SnGe₄Se₅ (Immm)
functional: r²SCAN
a-axis length: 4.021 angstrom
b: 5.711 angstrom
c-axis lattice parameter: 20.22 angstrom
D_calc: 5.749 g/cc
average nearest-neighbour interatomic distance: 2.788 angstrom

Sr₃TiAl₂O₉ (P3̄m1), uniaxially strained by +1% along [0001]
functional: r²SCAN
a-axis length: 5.410 angstrom
c-axis lattice parameter: 6.718 angstrom
D_calc: 4.960 g/cc
average nearest-neighbour interatomic distance: 2.068 angstrom
shortest Sr nearest-neighbour distance: 2.705 angstrom
maximum first-shell bond length around strontium: 2.751 angstrom

Ge2SiN4 (I-42d), +1% uniaxial strain along [001]
functional: HSE06
a-axis length: 6.684 angstrom
c-axis lattice parameter: 6.657 angstrom
D_calc: 5.123 g/cc
average nearest-neighbour interatomic distance: 1.769 angstrom
shortest Ge nearest-neighbour distance: 1.842 angstrom
maximum first-shell bond length around germanium: 1.844 angstrom

CuBeSe₂ (I4̄2d)
functional: r²SCAN
a-axis length: 5.362 angstrom
c-axis lattice parameter: 10.41 angstrom
D_calc: 5.114 g/cc
average nearest-neighbour interatomic distance: 2.267 angstrom
shortest Cu nearest-neighbour distance: 2.371 angstrom
maximum first-shell bond length around copper: 2.371 angstrom